First-principles data

1. CdZn5Se6 (P3m1): vdW-DF-cx formation energy per atom -0.59 eV/atom
2. Al2InB3N6 (P31m): PET-MAD-S 1.6 (machine-learned potential) formation energy per atom -0.72 eV/atom
3. CdZnTe2 (I-42d): PBE+D3(BJ) formation energy per atom -0.38 eV/atom
4. AgInTe2 (R3m): PET-OMat-S (machine-learned potential) formation energy per atom -0.25 eV/atom [observed: AgInTe2 (I-42d): formation enthalpy -123 kJ/mol]